r2SCAN meta-GGA run on monoclinic Ta4Co6RhCu (space group No. 8) finished: density of electronic states g(E) within roughly 0.4 eV on either side of the Fermi level = 1.068 states/eV per atom, spin polarisation in the vicinity of the Fermi level = -9.23 %, maximum site-projected spin moment = 1.645 Bohr magnetons
vdW-DF-cx run on trigonal ordered In1.5Al1.5N2P (space group No. 156), at p = 9 GPa finished: density of electronic states g(E) within roughly 0.4 eV on either side of the Fermi level = 0.092 states/eV per atom
DFT (PBE) run on V4AlS8 (space group F-43m), +3.38% shear strain between [001] and [110] finished: density of electronic states g(E) within roughly 0.4 eV on either side of the Fermi level = 0.407 states/eV per atom, spin polarisation in the vicinity of the Fermi level = -27.64 %, maximum site-projected spin moment = 1.258 Bohr magnetons, strain energy Es = 3.298 meV atom⁻¹, shearing stress = 1.759 GPa
DFT (PBEsol) run on orthorhombic HfMoC (space group No. 62) finished: density of electronic states g(E) within roughly 0.4 eV on either side of the Fermi level = 0.515 states/eV per atom
DFT-LDA run on trigonal Cr2Nb2C3Si (space group No. 156), -0.5% (0001) biaxial strain finished: density of electronic states g(E) within roughly 0.4 eV on either side of the Fermi level = 0.735 states/eV per atom, spin polarisation in the vicinity of the Fermi level = 13.97 %, maximum site-projected spin moment = 1.059 Bohr magnetons, strain energy Es = 0.708 meV atom⁻¹, mean biaxial stress (tension positive) = -1.925 GPa
DFT (PBEsol) run on HfZr2NbO8 (space group Cm) (remark: doubtful) finished: density of electronic states g(E) within roughly 0.4 eV on either side of the Fermi level = 0.280 states/eV per atom
WC run on trigonal Pd5NiTe6 (space group No. 164), -0.75% uniaxial strain parallel to [0001] finished: density of electronic states g(E) within roughly 0.4 eV on either side of the Fermi level = 0.581 states/eV per atom
DFT (PBE) run on rhombohedral Hf2NbCr2C5 (space group No. 160), nonmagnetic calculation finished: density of electronic states g(E) within roughly 0.4 eV on either side of the Fermi level = 0.542 states/eV per atom
DFT (PBE) run on orthorhombic ordered In0.5Ga0.5Se0.75Te0.125S0.125 (space group No. 38) finished: density of electronic states g(E) within roughly 0.4 eV on either side of the Fermi level = 0.054 states/eV per atom
revTPSS run on Al3B5As8 (space group Pm) finished: density of electronic states g(E) within roughly 0.4 eV on either side of the Fermi level = 0.202 states/eV per atom
r2SCAN meta-GGA run on KCo2In9 (space group P6/mmm), -1.5% biaxial strain in the (10-10) plane finished: density of electronic states g(E) within roughly 0.4 eV on either side of the Fermi level = 0.288 states/eV per atom, strain energy Es = 3.637 meV atom⁻¹, mean biaxial stress (tension positive) = -1.719 GPa
r2SCAN meta-GGA run on ZrTi3N4 (space group I4/mmm) finished: density of electronic states g(E) within roughly 0.4 eV on either side of the Fermi level = 0.415 states/eV per atom
DFT (PBE) run on Ruddlesden-Popper Sr3Fe2O6 (space group I4/mmm), -1.2% biaxial strain in the (110) plane (remark: doubtful) finished: density of electronic states g(E) within roughly 0.4 eV on either side of the Fermi level = 0.343 states/eV per atom, spin polarisation in the vicinity of the Fermi level = -56.33 %
DFT (PBE) run on Ti2CdPb (space group I4/mmm) finished: density of electronic states g(E) within roughly 0.4 eV on either side of the Fermi level = 0.928 states/eV per atom, E − E(Pmmm ordering) = -13.98 meV atom⁻¹
DFT (PBEsol) run on Ta3AlC2 MAX phase finished: density of electronic states g(E) within roughly 0.4 eV on either side of the Fermi level = 0.197 states/eV per atom
r2SCAN meta-GGA run on tetragonal Ca3Cu2O4Cl2 (space group No. 139), +1.2% uniaxial strain parallel to [001] finished: density of electronic states g(E) within roughly 0.4 eV on either side of the Fermi level = 0.137 states/eV per atom, strain energy Es = 0.267 meV atom⁻¹, uniaxial stress (tension positive) = 0.446 GPa